{"compound": "orthorhombic FeCo₂Ni₄Au", "space_group": "Pmm2", "system": "-1% biaxial strain in the (100) plane", "method": "DFT (PBEsol)", "density of states within about 0.2 eV of the Fermi energy [states/eV per atom]": 1.016, "spin polarization P close to the Fermi level [%]": -68.21, "maximum local spin moment [Bohr magnetons]": 2.645, "energy relative to the unstrained structure [meV per atom]": 1.921, "average in-plane stress (tensile positive) [GPa]": -2.751}
{"compound": "Ti2CS2", "space_group": "I4/mmm", "system": "at 6 GPa", "method": "DFT (PBE)", "remark": "doubtful", "density of states within about 0.2 eV of the Fermi energy [states/eV per atom]": 0.287}
{"compound": "Hf2Pb3C3Sn2", "space_group": "R3m", "system": "on the lattice of Ge2Pb3C3Sn2", "method": "DFT-LDA", "density of states within about 0.2 eV of the Fermi energy [states/eV per atom]": 0.557}
{"compound": "cubic YGa₃", "space_group": "Pm3̄m", "method": "DFT-LDA", "density of states within about 0.2 eV of the Fermi energy [states/eV per atom]": 0.396}
{"compound": "trigonal PtCo₂Ni", "space_group": "P3m1", "system": "-2.4% uniaxial strain along [1-100]", "method": "revTPSS", "density of states within about 0.2 eV of the Fermi energy [states/eV per atom]": 0.816, "mean magnitude of the group velocity on the Fermi surface [10⁵ m/s]": 3.795, "spin polarization P close to the Fermi level [%]": -60.15, "maximum local spin moment [Bohr magnetons]": 1.789}
{"compound": "rhombohedral ReSSe", "space_group": "R3m", "method": "WC", "density of states within about 0.2 eV of the Fermi energy [states/eV per atom]": 0.679, "mean magnitude of the group velocity on the Fermi surface [10⁵ m/s]": 3.587}
{"compound": "orthorhombic NbWMoSi₆", "space_group": "Imm2", "system": "at 4 GPa", "method": "DFT (PBEsol)", "density of states within about 0.2 eV of the Fermi energy [states/eV per atom]": 0.248}
{"compound": "rhombohedral SnSSe", "space_group": "R3m", "method": "PBE+D3(BJ)", "density of states within about 0.2 eV of the Fermi energy [states/eV per atom]": 0.316, "mean magnitude of the group velocity on the Fermi surface [10⁵ m/s]": 5.527}
{"compound": "HfSnSe₂Te₂", "system": "2D form, +4% uniaxial strain in its plane, at right angles to a shortest lattice vector", "method": "DFT (PBEsol)", "density of states within about 0.2 eV of the Fermi energy [states/eV per atom]": 0.202, "energy relative to the unstrained structure [meV per atom]": 10.87, "σ2D (uniaxial, tensile positive) [N/m]": 1.725}
{"compound": "orthorhombic As", "system": "-1.5% uniaxial strain along [001]", "method": "LDA (VWN)", "density of states within about 0.2 eV of the Fermi energy [states/eV per atom]": 0.100}
{"compound": "NiAs-type TiSb", "space_group": "P63/mmc", "system": "started as P63/mmc", "method": "DFT-LDA", "density of states within about 0.2 eV of the Fermi energy [states/eV per atom]": 0.925, "mean magnitude of the group velocity on the Fermi surface [10⁵ m/s]": 2.397}
{"compound": "Sr2AgTlO4", "space_group": "P4/mmm", "method": "DFT (PBE)", "density of states within about 0.2 eV of the Fermi energy [states/eV per atom]": 0.043}
{"compound": "trigonal CrNbS₂Se₂", "space_group": "P3m1", "system": "on the lattice of CrVS2Se2", "method": "rev-vdW-DF2", "remark": "doubtful", "density of states within about 0.2 eV of the Fermi energy [states/eV per atom]": 0.533}
{"compound": "monoclinic RuIrCo₂", "space_group": "C2/m", "system": "-1.6% uniaxial strain along [010]", "method": "DFT-LDA", "density of states within about 0.2 eV of the Fermi energy [states/eV per atom]": 1.432, "mean magnitude of the group velocity on the Fermi surface [10⁵ m/s]": 3.345, "spin polarization P close to the Fermi level [%]": -6.88, "maximum local spin moment [Bohr magnetons]": 1.209}
{"compound": "trigonal HfZr₂CN₂", "space_group": "P3m1", "system": "-1.2% uniaxial strain along [0001]", "method": "DFT (PBEsol)", "density of states within about 0.2 eV of the Fermi energy [states/eV per atom]": 0.281, "energy relative to the unstrained structure [meV per atom]": 2.096, "applied uniaxial stress (σ > 0 for tension) [GPa]": -4.678}
{"compound": "rhombohedral Sn₂Si₃CGe₄", "space_group": "R3m", "system": "at 6 GPa", "method": "rev-vdW-DF2", "density of states within about 0.2 eV of the Fermi energy [states/eV per atom]": 0.160}
{"compound": "hexagonal ordered W₀.₅Mo₀.₅N", "space_group": "P6₃/mmc", "system": "+1.5% biaxial strain in the (0001) plane, other dimensions held", "method": "DFT (PBE)", "density of states within about 0.2 eV of the Fermi energy [states/eV per atom]": 0.382, "average in-plane stress (tensile positive) [GPa]": 11.62}
{"compound": "orthorhombic IrAgCuIn", "space_group": "Pmmm", "method": "DFT (PBEsol)", "density of states within about 0.2 eV of the Fermi energy [states/eV per atom]": 0.269, "mean magnitude of the group velocity on the Fermi surface [10⁵ m/s]": 6.821}
{"compound": "SbPbS2", "space_group": "P63/mmc", "method": "PBE+SOC", "remark": "doubtful", "density of states within about 0.2 eV of the Fermi energy [states/eV per atom]": 0.325}
{"compound": "alpha-MnS", "system": "-2.4% biaxial strain in the (001) plane", "experiment": "unstrained MnS (α, Fm-3m): ordered moment 5 μB (for Mn, 4.2 K)", "method": "revPBE", "remark": "not the ground state", "density of states within about 0.2 eV of the Fermi energy [states/eV per atom]": 0.519, "mean magnitude of the group velocity on the Fermi surface [10⁵ m/s]": 5.603, "spin polarization P close to the Fermi level [%]": -6.82, "maximum local spin moment [Bohr magnetons]": 4.071}
{"compound": "tetragonal SnPbGe₂", "space_group": "P4̄m2", "method": "PBE+D3(BJ)", "remark": "doubtful", "density of states within about 0.2 eV of the Fermi energy [states/eV per atom]": 0.132}
{"compound": "tetragonal BaSrRu₂O₆", "space_group": "P4/mmm", "system": "-1.5% biaxial strain in the (100) plane, other dimensions held", "method": "DFT (PBEsol)", "remark": "doubtful", "density of states within about 0.2 eV of the Fermi energy [states/eV per atom]": 0.552, "maximum local spin moment [Bohr magnetons]": 1.053}
{"compound": "Pt2Si", "space_group": "P63/mmc", "system": "at 10 GPa", "method": "DFT (PBE)", "density of states within about 0.2 eV of the Fermi energy [states/eV per atom]": 0.435}
{"compound": "rhombohedral HfSiCSn", "space_group": "R3m", "method": "r²SCAN+rVV10", "density of states within about 0.2 eV of the Fermi energy [states/eV per atom]": 0.525}
{"compound": "tetragonal TaSi₄Ge₅", "space_group": "I4̄m2", "method": "DFT (PBEsol)", "density of states within about 0.2 eV of the Fermi energy [states/eV per atom]": 0.440}
{"compound": "tetragonal ordered Sn₀.₅Ge₁.₅Pb", "space_group": "I4̄m2", "system": "+0.75% biaxial strain in the (001) plane", "method": "DFT (PBE)", "density of states within about 0.2 eV of the Fermi energy [states/eV per atom]": 0.160, "energy relative to the unstrained structure [meV per atom]": 0.536, "average in-plane stress (tensile positive) [GPa]": 0.401}
{"compound": "ScCr5Sn2C2", "space_group": "I4/mmm", "method": "r2SCAN meta-GGA", "density of states within about 0.2 eV of the Fermi energy [states/eV per atom]": 0.788, "spin polarization P close to the Fermi level [%]": 39.60, "maximum local spin moment [Bohr magnetons]": 2.979}
{"compound": "Pb2ZrNbO6", "space_group": "P4mm", "system": "+1.2% biaxial strain in the (001) plane", "method": "DFT (PBEsol)", "remark": "doubtful: the average over energy may be far from the value at the Fermi level itself, and can even change the other way", "density of states within about 0.2 eV of the Fermi energy [states/eV per atom]": 0.318}
{"compound": "tetragonal TlAl₂CAs", "space_group": "P4mm", "system": "on the lattice of TlAl2CP", "method": "rev-vdW-DF2", "remark": "doubtful", "density of states within about 0.2 eV of the Fermi energy [states/eV per atom]": 0.121}
{"compound": "AgCuRu", "space_group": "P3m1", "method": "LDA (VWN)", "density of states within about 0.2 eV of the Fermi energy [states/eV per atom]": 0.929, "mean magnitude of the group velocity on the Fermi surface [10⁵ m/s]": 3.783}
{"compound": "SnSi3CGe3", "space_group": "Pmm2", "system": "-3.6% biaxial strain in the (001) plane, other dimensions held", "method": "DFT (PBEsol)", "density of states within about 0.2 eV of the Fermi energy [states/eV per atom]": 0.208, "energy relative to the unstrained structure [meV per atom]": 32.45, "average in-plane stress (tensile positive) [GPa]": -8.051}
{"compound": "cubic MgAgCdSn", "space_group": "F4̄3m", "method": "r2SCAN meta-GGA", "density of states within about 0.2 eV of the Fermi energy [states/eV per atom]": 0.441, "mean magnitude of the group velocity on the Fermi surface [10⁵ m/s]": 11.09}